Calculated properties

According to transition-state theory on r2SCAN+rVV10, Hf/Cu(111) (single adatom, B step, triangular microfacet) (remark: this method missed its lab check on barriers; the adatom is metastable, as it's lower once it enters or rearranges the surface; the prefactor is assumed, and may be tenfold off; only a scale, as the barrier is under 3 kT) has a step-edge exchange rate per path for adatom descent at 25 °C of 1.1e+11 s⁻¹, a step-edge exchange rate per path for adatom descent at 100 °C of 1.9e+11 s⁻¹, a step-edge exchange rate per path for adatom descent at 250 °C of 3.6e+11 s⁻¹ and a step-edge exchange rate per path for adatom descent at 400 °C of 5e+11 s⁻¹.
At the transition-state theory on r2SCAN+rVV10 with PBEsol's prefactor level, Ir/Ir(111), single adatom at a B-type step with alternating Ir and Ni edge atoms (remark: this method missed its lab check on barriers; the adatom is metastable, as it's lower once it enters or rearranges the surface; the slab's magnetism may be an artefact; the added element's arrangement is assumed; the prefactor is assumed, and may be tenfold off) shows a step-edge exchange rate per path for adatom descent at 25 °C of 7200 s⁻¹, a step-edge exchange rate per path for adatom descent at 100 °C of 380000 s⁻¹, a step-edge exchange rate per path for adatom descent at 250 °C of 3.5e+07 s⁻¹ and a step-edge exchange rate per path for adatom descent at 400 °C of 4.2e+08 s⁻¹.
According to transition-state theory on PBEsol, a single Cu adatom at a close-packed step of V(110) (remark: the same calculation in r2SCAN+rVV10 missed its lab check on barriers; a lower route may have been missed; the prefactor is assumed, and may be tenfold off) has a step-edge exchange rate per path for adatom descent at 25 °C of 5500 s⁻¹, a step-edge exchange rate per path for adatom descent at 100 °C of 270000 s⁻¹, a step-edge exchange rate per path for adatom descent at 250 °C of 2.4e+07 s⁻¹ and a step-edge exchange rate per path for adatom descent at 400 °C of 2.8e+08 s⁻¹.
According to transition-state theory on PBEsol, Pd/Rh(111) (single adatom, B step, triangular microfacet) (remark: the same calculation in r2SCAN+rVV10 missed its lab check on barriers; the prefactor is assumed, and may be tenfold off) has a step-edge exchange rate per path for adatom descent at 25 °C of 13 s⁻¹, a step-edge exchange rate per path for adatom descent at 100 °C of 2300 s⁻¹, a step-edge exchange rate per path for adatom descent at 250 °C of 800000 s⁻¹ and a step-edge exchange rate per path for adatom descent at 400 °C of 2e+07 s⁻¹.
According to transition-state theory on RPBE with r2SCAN+rVV10's prefactor, a single Sb adatom at a B step (with a triangular microfacet) of Ag(111) (remark: the same calculation in r2SCAN+rVV10 missed its lab check on barriers; the prefactor is assumed, and may be tenfold off; only a scale, as the barrier is under 3 kT) has a step-edge exchange rate per path for adatom descent at 25 °C of 3.5e+11 s⁻¹, a step-edge exchange rate per path for adatom descent at 100 °C of 4.9e+11 s⁻¹, a step-edge exchange rate per path for adatom descent at 250 °C of 7.1e+11 s⁻¹ and a step-edge exchange rate per path for adatom descent at 400 °C of 8.7e+11 s⁻¹.
According to transition-state theory on RPBE with r2SCAN+rVV10's prefactor, a single titanium adatom at an A-type step, with its square microfacet, on Re(0001) (remark: the same calculation in r2SCAN+rVV10 missed its lab check on barriers; the prefactor is assumed, and may be tenfold off) has a step-edge exchange rate per path for adatom descent at 25 °C of 0.061 s⁻¹, a step-edge exchange rate per path for adatom descent at 100 °C of 32 s⁻¹, a step-edge exchange rate per path for adatom descent at 250 °C of 41000 s⁻¹ and a step-edge exchange rate per path for adatom descent at 400 °C of 2.2e+06 s⁻¹.
At the transition-state theory on PBEsol level, a single tin adatom at an A-type step, with its square microfacet, on Ti(0001) (remark: the same calculation in r2SCAN+rVV10 missed its lab check on barriers; the prefactor is assumed, and may be tenfold off; only a scale, as the barrier is under 3 kT) shows a step-edge exchange rate per path for adatom descent at 400 °C of 1.1e+11 s⁻¹.
At the transition-state theory on RPBE with r2SCAN+rVV10's prefactor level, a single titanium adatom at an A-type step, with its square microfacet, on Al(111) (remark: the same calculation in r2SCAN+rVV10 missed its lab check on barriers; the adatom is metastable, as it's lower once it enters or rearranges the surface; the prefactor is assumed, and may be tenfold off; only a scale, as the barrier is under 3 kT) shows a step-edge exchange rate per path for adatom descent at 25 °C of 1.8e+12 s⁻¹, a step-edge exchange rate per path for adatom descent at 100 °C of 2e+12 s⁻¹, a step-edge exchange rate per path for adatom descent at 250 °C of 2.3e+12 s⁻¹ and a step-edge exchange rate per path for adatom descent at 400 °C of 2.4e+12 s⁻¹.